DFT results

formula	system	functional	remark	result
hexagonal InN (P63mc) in which O substitutes for 2.78% of the N (dopant concentration 8.9×10²⁰ cm⁻³)	periodic charge-neutral doping, pristine r2SCAN lattice constants, SOC not included	HSE06 on r²SCAN geometries	not checked against measurements	n/N$_D$ 1; calculated undoped host band gap 0.660 eV
otherwise hydrogen-covered germanium (001)-(2×1) surface	reaction B(C2H5)2* → BH(C2H5)* + C2H4(g) (β-hydride elimination; the group's β H atom goes to the B atom that bore the alkyl) at the two atoms of one dimer (Ge-B(C2H5)2 and Ge-H), 2.56 nm² surface cell	ωB97M-V//r²SCAN+rVV10	not checked against measurements	ΔE to the non-interacting products (reaction energy) 1.66 eV